According to ωB97X-D3(BJ), gaseous PtCl3⁻ (singlet, anion of: platinum trichloride) has a minimum center–ligand bond length r(Pt–Cl) of 2.220 angstrom, a longest center-to-ligand Pt–Cl distance of 2.286 angstrom, a minimum Cl-Pt-Cl angle of 96 deg and a maximum Cl–Pt–Cl valence angle of 168 deg.